ordered Mg0.5Zn0.5Te0.5Se0.5 (P3m1); hybrid DFT (HSE06); calculated band gap: 2.60 eV
tau-Zr2Co21B6; DFT (r2SCAN); density: 8.42 g/cm³; energy above competing phases: 55 meV/atom; cohesive energy: 5.30 eV/atom; states at Fermi level: 0.97 per eV per atom